compound; symmetry; theory; result
C12H12CoN4O4; C2/c; r2SCAN+rVV10; "Co 3d orbital occupancy per atom 7.2; normalized first moment of the occupied Co 3d projected density of states about the VBM -1.90 eV; C 2p orbital occupancy per atom 2.5; normalized first moment of the occupied C 2p projected density of states about the VBM -5.83 eV; O 2p orbital occupancy per atom 4.7; normalized first moment of the occupied O 2p projected density of states about the VBM -4.82 eV"
B1 La1 Pt3; #99; r²SCAN; "B 2p orbital occupancy per atom 2.5; normalized first moment of the occupied B 2p projected density of states about E_F -4.64 eV"
Ba1 Ga2 Si2 Sr1; #164; r²SCAN; "Si 3p orbital occupancy per atom 3.3; normalized first moment of the occupied Si 3p projected density of states about E_F -3.05 eV"
Ba5 Ga1 Pd2; #140; r²SCAN; "Ga 4p orbital occupancy per atom 3.3; normalized first moment of the occupied Ga 4p projected density of states about E_F -0.77 eV"
Ba1 Co6 S8; #148; r²SCAN; "Ba 5p orbital occupancy per atom 6.0; normalized first moment of the occupied Ba 5p projected density of states about E_F -12.99 eV; Co 3d orbital occupancy per atom 7.7; normalized first moment of the occupied Co 3d projected density of states about E_F -2.00 eV; S 3p orbital occupancy per atom 4.7; normalized first moment of the occupied S 3p projected density of states about E_F -4.30 eV"
Mg1 Pd2 Sc2; #127; r²SCAN; "Sc 3d orbital occupancy per atom 1.8; normalized first moment of the occupied Sc 3d projected density of states about E_F -2.13 eV; Pd 4d orbital occupancy per atom 9.4; normalized first moment of the occupied Pd 4d projected density of states about E_F -3.64 eV"
Cu1 Pd6 Ta1; #123; r²SCAN; "Ta 5d orbital occupancy per atom 3.6; normalized first moment of the occupied Ta 5d projected density of states about E_F -3.35 eV; Pd 4d orbital occupancy per atom 9.3; normalized first moment of the occupied Pd 4d projected density of states about E_F -2.95 eV; Cu 3d orbital occupancy per atom 9.8; normalized first moment of the occupied Cu 3d projected density of states about E_F -1.94 eV"
Na5 P3 Sn1; #14; r²SCAN; "Sn 5s orbital occupancy per atom 1.2; normalized first moment of the occupied Sn 5s projected density of states about the VBM -7.85 eV; Sn 5p orbital occupancy per atom 2.4; P 3p orbital occupancy per atom 4.4; normalized first moment of the occupied P 3p projected density of states about the VBM -1.37 eV"